DFT results

RPBE run on HfCrSi [Pnma], (210) facet finished: RPBE-calculated nitrogen adsorption energy ΔE_N* = -1.75 eV
RPBE run on FeAlSi [I4mm], (110) surface finished: RPBE-calculated nitrogen adsorption energy ΔE_N* = 0.15 eV
RPBE run on inverse perovskite Pr3InN, (100) facet, slab: large finished: RPBE-calculated nitrogen adsorption energy ΔE_N* = -1.83 eV
RPBE run on ZrSiS [P4/nmm], (001) surface finished: RPBE-calculated nitrogen adsorption energy ΔE_N* = 2.00 eV